amorphous In-Ga-Zn oxide (In:Ga:Zn = 1:3:2), Zn atom (bonded to 5 O; 3.61 Å from the defect) at an O vacancy holding two H (charge 0; as two H on metals; the missing O was bonded to 2 In, 1 Ga and 1 Zn; nearest metals In at 1.6 Å, Ga at 1.8 Å, Zn at 2.7 Å, In at 3.3 Å and Ga at 3.8 Å) by r2SCAN (remark: not checked against measurements; a learned potential made the glass; the structure isn't a minimum in HSE06; includes a lasting rearrangement of the glass; with the core hole its sign may differ) -> initial-state Zn 1s binding-energy shift (relative to its element's mean in the defect-free film) -0.61 eV, initial-state Zn 1s binding-energy shift (relative to the same atom without the defect) 0.07 eV